Formula, System, Method, Remark, Lower limit of log10 of the uptake rate on oxidized W over that on SiO2 at 250 °C, "Upper estimate of the log10 relative uptake rate, surface-oxidized W versus SiO2, at 250 °C"
"OH-terminated amorphous WO3 (4.1 groups/nm², a model for natively oxidized W) compared to OH-terminated amorphous SiO2 (4.1 groups/nm²)", "initial uptake of MoCl5 after the inhibitor (dimethylamino)trimethylsilane (100 Pa; a layer with a one-molecule gap in each cell wherever it stays), precursor at 10 Pa", transition-state theory on HSE06-D3(BJ)//r2SCAN+rVV10 (no better than guessing on published processes), "r2SCAN+rVV10 missed its lab check on sticking probabilities; first steps on ideal surfaces, not a film's selectivity; one patch of a glass that a learned potential made; the limits are for a further step that takes 1 s or no time; the slab has a lower form; this approach missed its lab check on selectivity; uptake on oxidised W is rough", -1.9, 6.4